Simulation summary

Cu2GeTe2Se (No. 36) by HSE06 hybrid DFT → calculated minimum direct band gap 0.55 eV, calculated band-gap energy (incl. SOC) 0.27 eV
Sb3S2 (No. 12) by HSE06 hybrid DFT → calculated minimum direct band gap 0.83 eV